Calculated properties

Q: What does r2SCAN give for La8IrCu2 (C2/m)?
A: The formation enthalpy is -0.21 eV per atom.

Q: What does r2SCAN+U give for Mn₂Nb₂O₇ (manganese niobium oxide) (C2/m)?
A: The formation enthalpy is -2.67 eV per atom.

Q: What does r2SCAN give for La₅Co₂Sb (lanthanum cobalt antimonide) (I4/mcm)?
A: The formation enthalpy is -0.37 eV per atom.

Q: What does r2SCAN give for SrAu₂Ga₂ intermetallic (P4/nmm)?
A: The formation enthalpy is -0.64 eV per atom.